First-principles data

r2SCAN, from the optical spectrum run on BaCd4As3 [R-3m], wavelength: 1550, thickness: 10 finished: plasma frequency of the Drude term = 3.55 eV